Task: estimate the r²SCAN result for WGe₂SiO₈ (space group #44) (under 4 GPa).
Answer: cell parameter a 6.112 Å, unit-cell parameter b 6.234 Å, lattice parameter c 5.923 Å, calculated density 7.140 g/cm3, mean nearest-neighbour (NN) spacing 1.829 Å and mean distance between the tungsten site and the 6 closest atoms 1.974 Å